Calculated properties

Crystal  System  Theory  Remark  Molecular adsorption energy (negative if bound) [eV]
W (110), bare  tetrakis(ethylmethylamido)hafnium adsorbed on a full inhibitor layer of acetylacetone (enol) (bound by Hacac → C5H7O2* + ½ H2; 2.7 per nm²), less one molecule per cell,, 1.48 nm² supercell  r²SCAN+rVV10  not checked against measurements  -1.07